Simulation summary

We ran r²SCAN+rVV10//rev-vdW-DF2 on the reaction PH2* → PH* + H* on Cu(111) (remark: not checked against measurements) and found that its reaction energy (each species adsorbed separately) is -0.24 eV.
We ran ωB97M-V/C-PCM//B3LYP-D4 on Si(OH)3-H + H3O⁺(aq) (acid hydrolysis, Si–H cleavage) (3 further explicit waters, etchant at 1 mol/L, associative path) (remark: this method missed its lab check; probably too high, as the hydronium must stay beside the bond) and found that its Gibbs energy of the reactant complex relative to the separated reactants (25 °C) is 27.5 kJ/mol, its Gibbs energy of the first intermediate relative to the separated reactants (adduct, 25 °C) is 62.2 kJ/mol, its Gibbs energy of the second intermediate relative to the separated reactants (adduct, 25 °C) is 66.5 kJ/mol and its Gibbs energy of the third transition state relative to the separated reactants (Si-H breaks and 2 H transfers, 25 °C) is 123.6 kJ/mol.